Simulation summary

tetragonal CoNi₂Pd₂ (I4/mmm, no. 139) | MACE-MPA-0 (machine-learned potential) | second-order elastic constant C44 111.3 GPa | Poisson's ratio (Hill) 0.321 | polycrystalline longitudinal sound velocity 5.387 km s⁻¹ | transverse elastic wave velocity in the polycrystal 2.766 km s⁻¹ | θ_D^el 393.3 K
TaPd8 (I4/mmm) | GFN1-xTB (tight binding) | second-order elastic constant C44 58.11 GPa | Poisson's ratio (Hill) 0.373 | polycrystalline longitudinal sound velocity 4.242 km s⁻¹ | transverse elastic wave velocity in the polycrystal 1.908 km s⁻¹ | θ_D^el 259.1 K
rhombohedral Zr₄Co₂NiZn (R3̄m, no. 166) | SevenNet-l3i5 (machine-learned potential) | second-order elastic constant C44 24.17 GPa | Poisson's ratio (Hill) 0.427 | polycrystalline longitudinal sound velocity 4.689 km s⁻¹ | transverse elastic wave velocity in the polycrystal 1.669 km s⁻¹ | θ_D^el 220.3 K
rhombohedral NiAg₃Al₃ (R3m, no. 160) | EAM (force field) | second-order elastic constant C44 29.27 GPa | Poisson's ratio (Hill) 0.356 | polycrystalline longitudinal sound velocity 4.696 km s⁻¹ | transverse elastic wave velocity in the polycrystal 2.222 km s⁻¹ | θ_D^el 295.0 K